DFT results

With r2SCAN+rVV10, we obtain for the etch step (*Ge)2(*GeH)GeH + HF(g) → (*Ge)2(*GeH)GeF + H2(g) (HF replacing H) on H-terminated Ge(100)-(2×1) (one H per dimer atom) (1.28 nm² cell) a Ge-F distance at the transition state (a bond that the reaction forms) of 2.15 Å, a H-H distance at the transition state (a bond that the reaction forms) of 0.90 Å, a fluorine–hydrogen separation in the transition state for the bond that breaks of 1.34 Å, a germanium–hydrogen separation in the transition state for the bond that breaks of 1.89 Å and a lower bound for the imaginary wavenumber at the transition state of 962 cm⁻¹.